Simulation summary

Formula & Space group & System & Theory & Remark & Result \\
\hline
hydroxylated α-Al$_{2}$O$_{3}$ (0001) with a bridging OH density of 15.3 nm⁻² & - & reaction O-H* + Ga(NMe2)3 → O-Ga(NMe2)2* + HNMe2 (first ligand exchange), slab area 1.37 nm² per cell & r2SCAN+rVV10 & - & TS bond length of the new H-N bond 1.06 Å; TS bond length of the new Ga-O bond 1.96 Å; saddle-point distance R(O···H) of the bond broken in the reaction 1.59 Å; saddle-point distance R(Ga···N) of the bond broken in the reaction 2.06 Å \\
BPSG with an atomic ratio B:P:Si = 3:2:14 (modeled as Si$_{28}$B$_{6}$P$_{4}$O$_{75}$) & - & reaction P-O + H2S → P-SH + H-O of one molecule with one P-O bond, single representative site, bond length 1.56 Å, bond angle 134° at the leaving O, nearest neighbors 4 O for the attacked P and 1 P and 1 Si for the leaving O & PBE0-D3(BJ) on r2SCAN+rVV10 geometries & the glass is a bond-switching model & calculated E$_{g}$(Γ) before the molecule arrives 7.73 eV; calculated zone-center band gap of the supercell with the intact molecule next to the reaction site 5.76 eV; calculated product-state energy gap of the cell at the Gamma point 6.58 eV \\
pristine (-111) facet of m-ZrO$_{2}$ & - & N atom (bonded to 2 H and N, and to Zr of the surface) of intact adsorbed N2H4, areal coverage of 0.75 per square nanometer & r2SCAN ΔSCF on r2SCAN+rVV10 geometries & not checked against measurements & N 1s CLS vs. the N site with 2 H and one N as bonded neighbors in gas-phase N$_{2}$H$_{4}$ 0.88 eV; N 1s chemical shift in the initial-state approximation, referenced to nitrogen bonded to 2 H and one N in the free N$_{2}$H$_{4}$ molecule 2.80 eV; final-state contribution to the N 1s core-level shift relative to N bonded to 2 H and N in gas-phase N$_{2}$H$_{4}$ -1.92 eV \\
alpha-quartz GeO2 & P3121 & interstitial As, in the lowest form on its migration path & DFT (PBEsol) & a rival form or path lies close; not checked against measurements & lowest principal value of the force dipole tensor at defect charge q = -1, Fermi level at the top of the valence band (positive when it dilates the crystal) 4.8 eV; P$_{2}$ (principal elastic dipole components ordered P$_{1}$ ≤ P$_{2}$ ≤ P$_{3}$, positive = expansive), q = -1, E$_{F}$ = E$_{VBM}$ 6.8 eV; elastic dipole tensor, max. principal value (q = -1, E$_{F}$ at VBM, > 0 for expansion) 12.6 eV \\
amorphous gallium-zinc oxide (5:1 Ga:Zn) & - & O atom (bonded to 2 Ga and 1 Zn; 3.44 Å from the defect) at interstitial H (charge -1; as a hydroxyl; nearest metals Zn at 2.5 Å, Ga at 2.5 Å, Ga at 2.6 Å, Ga at 2.6 Å and Ga at 2.8 Å) & LAK on r2SCAN geometries & such values missed their lab check; a learned potential made the glass; metals trap two of the electrons & ¹⁷O NMR quadrupolar coupling parameter C_Q 5.04 MHz \\
a-HfO$_{2}$ on monolayer WSe$_{2}$ & - & added F atom (bonded to 3 W at 2.17 to 2.22 Å; 2.3 Å into the monolayer WSe2 from the interface) at a Se vacancy with added 2 F (charge 0; 1.3 Å into the monolayer WSe2 from the interface) in a stack & HSE06 ΔSCF on HSE06+D3(BJ) geometries & atoms' shifts narrowly missed their lab check; one small model of the interface & F 1s core binding energy relative to E$_{V}$ of monolayer WSe$_{2}$, with one-line calibration to experiment 685.48 eV \\
HfSiO4 & I41/amd & Al on Si's site next to La on Hf's site, charge -1, spin 1/2, about C1 symmetry, nucleus: Hf with 8 O at 2.05 to 2.30 Å, 2.05 Å from the atom with the most spin & PBEsol on HSE06 geometries & - & N↑ − N↓ in the atom's Voronoi cell -0.009 electrons \\
atomic N adsorbed on bare 4H-SiC(11-20) & - & surface concentration 0.93E14 cm-2 & HSE06-D3//r2SCAN+rVV10 & the same calculation in r2SCAN+rVV10 missed its lab check; a bond of the surface opens & adsorbate binding energy E$_{b}$ (more negative = stronger binding) -4.47 eV; adsorption energy relative to ½ N$_{2}$ 0.44 eV \\
O vacancy with added H near the interface of HfO$_{2}$/SiO$_{2}$ on Si(001) (model 2) & - & a-SiO$_{2}$ region, 0.8 Å from interface 1 (top face of Si(001) facing SiO$_{2}$) & HSE06 hybrid DFT & one site in one model; the passivant doesn't stay bonded at the defect; its depth differs with its charge; not checked against measurements & E$_{bind}$ (isolated H atom reference, E$_{F}$ = E$_{CBM}$(Si), > 0 if bound) 1.67 eV \\
the reactant complex of the gas-phase silylation MoBr4 + SiH2Cl2 → Mo(SiHCl2)Br3 + HBr & - & triplet & ωB97M-V//ωB97X-D3(BJ) & not checked against measurements & relative enthalpy at 298 K (vs. separated reactants) -12.4 kJ mol⁻¹ \\
outward H diffusion at Rh(100) & - & H overlayer of 10.4 nm⁻² (6/cell), least-bound adatom moving from its lowest-energy site at 2.15–4.3 Å depth to its lowest-energy site at ≤ 2.15 Å, the rest remaining on the surface, no tunnelling correction & BEEF-vdW + harmonic transition-state theory on rescaled rev-vdW-DF2 geometries and vibrations & not checked against measurements; the saddle leads to a state with another adatom moved & common logarithm of the first-order rate constant (s⁻¹) at 200 °C 7.7; common logarithm of the first-order rate constant (s⁻¹) at 300 °C 8.6; common logarithm of the first-order rate constant (s⁻¹) at 400 °C 9.2 \\
amorphous indium-zinc oxide (2:1 In:Zn) & - & Zn atom (bonded to 4 O; 3.90 Å from the defect) at an O vacancy (charge +2; the missing O was bonded to 2 In and 1 Zn; nearest metals In at 2.4 Å, Zn at 2.6 Å, In at 2.8 Å, In at 3.0 Å and In at 3.1 Å) & HSE06 on r2SCAN geometries & such values missed their lab check; a learned potential made the glass; the sign means little, as η is near 1 & ⁶⁷Zn C_Q -15.6 MHz \\
wurtzite GaN & P63mc & Be on Ga's site next to interstitial F, charge 0, C1 symmetry, atom: the defect's F, with 1 N and 1 Be as neighbours & r2SCAN meta-GGA & - & N-F-Be angle 141 ° \\
HCHO* dissociation into HCO* + H* on the Ru(0001) surface at an acac coverage of 2.5 nm⁻² & - & 1.59 nm² cell, acac: acetylacetonate & harmonic transition-state theory on r2SCAN+rVV10//rev-vdW-DF2 & the same calculation in rev-vdW-DF2 missed its lab check on clean surfaces' barriers; an adsorbed state may be short-lived & lg(k$_{rev}$/s⁻¹) at 300 °C, site-normalised, unit coverages 4.8 \\
vapor-phase abstraction reaction of Al(C$_{2}$H$_{5}$)$_{3}$ with fluorine atoms producing Al(CH$_{3}$CH)(C$_{2}$H$_{5}$)$_{2}$ and HF & - & - & transition-state theory with Eckart tunneling on PW6B95-D3(BJ)//ωB97X-D3(BJ) & in ωB97M-V at 300 °C it's limited by collisions, so only an upper bound; overstated, as the saddle lies below the reactants; the pair may be trapped as a complex & log10 k$_{HPL}$ at 100 °C (k in cm³/molecule/s) -9.3; log10 k$_{HPL}$ at 200 °C (k in cm³/molecule/s) -9.2; log10 k$_{HPL}$ at 300 °C (k in cm³/molecule/s) -9.2; log10 k$_{HPL}$ at 400 °C (k in cm³/molecule/s) -9.1 \\
cubic Y2O3 & Ia-3 & Bi on Y's site, on the Y site with 6 O neighbours at a mean 2.28 Å, net spin 1 μB at charge +1 and 0 μB at charge 0 & HSE06 hybrid DFT & one charge is never the lowest (negative U); such energies were too low in their lab check & vertical emission energy for radiative capture of an electron by the defect in charge state +1 2.92 eV; vertical photoionization energy for electron emission from charge state 0 4.99 eV \\
exchange reaction Ni(CH$_{2}$CHCH$_{2}$)$_{2}$(g) + Ga(CH$_{3}$)$_{3}$(g) → Ni(CH$_{2}$CHCH$_{2}$)(CH$_{3}$)(g) + Ga(CH$_{2}$CHCH$_{2}$)(CH$_{3}$)$_{2}$(g) & - & - & ωB97X-D3(BJ) & - & Δ$_{r}$S(298 K, 1 bar) 44.1 J/(mol K); change in zero-point energy on reaction -3.3 kJ mol⁻¹ \\
In-Ga-Zn oxide (amorphous, 3:2:1 metal atomic ratio) & - & O atom (bonded to 2 In, 1 Ga and 1 Zn at 1.90 to 2.26 Å), melt-quench model no. 8, without defects & HSE06 on r2SCAN geometries & such values missed their lab check; a learned potential made the glass & ¹⁷O NMR quadrupolar coupling parameter C_Q 1.81 MHz \\
isolated slab with 6 metal-atom layers built from bulk P21/c ZrO$_{2}$ in the (-111) orientation & - & 2×1 cell, bare, 2 Al and 1 V_O per 89 Å² cell with Al substituted for Zr, dopants in the outermost cation layer & r2SCAN+rVV10 & not checked against measurements; the k-mesh can miss a band edge & ionization potential (IP) at the face nearest the dopants 6.47 eV; ionisation potential of the surface furthest from the dopants 6.85 eV; electron affinity (E$_{vac}$ − E$_{C}$), near-dopant face 2.56 eV; electron affinity of the far surface 2.95 eV; calculated energy band gap (counting any surface states) 3.90 eV \\
diamond cubic Si & Fd-3m & N on Si's site next to Se on Si's site, net spin 0 μB at charge +1 and 1 μB at charge 0 & HSE06 hybrid DFT & depends on the cell's size; such barriers missed their lab check, and real ones can be far lower & classical electron trapping barrier from configuration-coordinate potential energy curves, defect charge +1 before capture 0.07 eV; nonradiative electron capture barrier in the Marcus approximation, charge state +1 before capture 0.04 eV \\
HfO$_{2}$(001) (monoclinic, hydroxylated, bridging OH at 7.6 nm⁻²) & - & O atom (bonded to Ru, and to Hf of the surface) of intact adsorbed RuO4, areal coverage of 0.95 per square nanometer & HSE06 ΔSCF on r2SCAN+rVV10 geometries & not checked against measurements; less sure, as electrons probably drifted into a level that the hole pulls down & O 1s binding energy shift relative to O bonded to Ru in gas-phase RuO$_{4}$ -2.16 eV \\
zircon-type ZrSiO$_{4}$ & - & pair made of aluminum substituting for silicon and a vacant oxygen site, 0 charge state, S = 1/2, symmetry close to Cs & PBEsol on HSE06 geometries & - & sum of Al atomic spin populations 0.37 electrons; sum of O atomic spin populations 0.31 electrons; sum of Si atomic spin populations 0.01 electrons; sum of Zr atomic spin populations 0.31 electrons \\
Mn(C$_{2}$H$_{8}$N$_{2}$)(OH)(H$_{2}$O)$_{3}$⁺ (aq) & - & octahedral, sextet, ligand bound by 2 amine N; ligand, in any protonation state: ethylenediamine & ωB97M-V/SMD//B3LYP-D4 with 12 explicit outer waters & - & sum of IAO charges on the outer-shell water molecules 0.15 e \\
SiO2 on Si0.5Ge0.5(001) strained to Si & - & Si dangling bond (backed by two Si and one Ge, a centre of the Pb family) with P in place of the Si near the interface, 0.9 Å into the Si0.5Ge0.5 from interface 1 & HSE06 hybrid DFT & one site in one model; not checked against measurements & passivation reaction energy (negative if exothermic) exchanging atoms with black P and Si (Fermi level at mid-gap of Si0.5Ge0.5) -1.52 eV \\
bare Cu$_{2}$O (111) substrate & - & C atom (in C4H10AlO; bonded to 3 H and C) of reacted AlMe2(OiPr) (split into C4H10AlO (on Cu and O) and CH3 (on O)), areal coverage of 0.81 per square nanometer & HSE06 ΔSCF on r2SCAN+rVV10 geometries & not checked against measurements; another termination may be more stable; the surface is metastable, as it has a lower form; includes a rearrangement of the slab; other products may be lower & C 1s core-level shift with respect to C bound to 3 H and one C in gas-phase dimethylaluminum isopropoxide (DMAI) -0.11 eV \\
the reaction Al(Me-amd)(CH3)* → Al(CH3)* + Me-amd* on NiAl(100) & - & Me-amd: N,N'-dimethylacetamidinate & non-spin-polarized r2SCAN+rVV10//rev-vdW-DF2 & the same calculation in rev-vdW-DF2 missed its lab check; these minima needn't be the lowest & E$_{a}$,fwd (from the adjacent pre-TS minimum) 0.015 eV; reverse barrier from the local minimum just after the transition state 1.054 eV \\
interstitial-type H defect near the boundary of non-crystalline La$_{2}$O$_{3}$ on non-crystalline SiO$_{2}$ & - & host a-La$_{2}$O$_{3}$, depth from interface 2: 5.3 Å, bonded neighbors: 1 O at q = +1, 3 La at q = -1, Fermi level: VBM of a-La$_{2}$O$_{3}$, reservoir: H$_{2}$ molecules & HSE06 hybrid DFT & one site in one model; not checked against measurements & formation energy (q = +1) -3.31 eV \\
interstitial O near the interface of SiO2 on the polar faces of 4H-SiC & - & 0.6 Å into the amorphous SiO2 from interface 2, the C face, (000-1), of 4H-SiC against SiO2, bonded to 2 Si at charge 0, bonded to 2 Si at charge -2 & HISS & one site in one model; a metastable level in HSE06; includes a wider rearrangement of the stack; its rebonding leaves an atom further out short of a bond; the defect moves or rebonds away from this site; not converged with the cell's size; the same calculation in HSE06 missed its lab check & -1/-2 CTL referenced to the 4H-SiC VBM 2.97 eV \\
Ge (germanium) & - & substitutional iridium impurity, charge-state-specific ground-state geometry & HSE06 hybrid DFT & - & formation energy relative to the unstrained crystal at -1.5% hydrostatic volume strain, defect charge 0 -24 meV; formation energy relative to the unstrained crystal at +1.5% hydrostatic volume strain, defect charge 0 23 meV; change in defect formation energy at -2% biaxial strain in the (001) plane, most favorable orientation, charge state 0 -172 meV; change in defect formation energy at +2% biaxial strain in the (001) plane, most favorable orientation, charge state 0 -36 meV; change in defect formation energy at -1% strain under uniaxial stress along [110] for charge state 0, most favorable orientation -36 meV; change in defect formation energy at +1% strain under uniaxial stress along [110] for charge state 0, most favorable orientation -46 meV \\
Ir (iridium) & #225 & randomly placed Sb atoms on Ir sites, concentration of 12.0 per 100 host sites & LDA on PBEsol geometries & - & g(E$_{F}$), electronic density of states per atom at the Fermi level 0.92 states/(eV atom) \\
TiN (100) (bare starting surface, added chlorine coverage 8.4 nm⁻²) & - & recoil ejection of TiCl from the surface, COM kick to TiCl along the outward normal, E$_{recoil}$ = 10.87 eV, 5 Ti-N bonds to slab, group's Ti at depth 2.21 Å from topmost atom, A$_{cell}$ = 0.71 nm², T = 0 K, one run & r2SCAN molecular dynamics & - & local moment μ(TiCl) (within atomic spheres, t = 89.16 fs) 1.54 Bohr magnetons; local moment μ(TiCl) (within atomic spheres, t = 105.13 fs) 1.61 Bohr magnetons; local moment μ(TiCl) (within atomic spheres, t = 121.13 fs) 1.71 Bohr magnetons; local moment μ(TiCl) (within atomic spheres, t = 140.78 fs) 1.86 Bohr magnetons; local moment μ(TiCl) (within atomic spheres, t = 166.04 fs) 1.98 Bohr magnetons; local moment μ(TiCl) (within atomic spheres, t = 194.11 fs) 1.96 Bohr magnetons \\
elementary step SiH$_{3}$Cl* → SiH$_{3}$* + Cl* on RuSi(110) (CsCl structure, Ru/Si termination) precovered with 12.3 F nm⁻² & - & cell cross-section 0.97 nm^2 & harmonic transition-state theory on optB88-vdW//rev-vdW-DF2 & the same calculation in rev-vdW-DF2 missed its lab check on clean surfaces' barriers; the surface itself rearranges; the layer rearranges into a lower form than its reference; the layer has a lower arrangement that the search missed; the barrier may be far too high, as the path may not begin at the reactant's lowest pose; counts from the reactant's rearranged layer; the top may be too high, as its layer is in a higher form than the reactant's; may include a further rebuilding of the surface; only an estimate, as no saddle converged & lg(k$_{rev}$/s⁻¹) at 300 °C, site-normalised, unit coverages 4.5 \\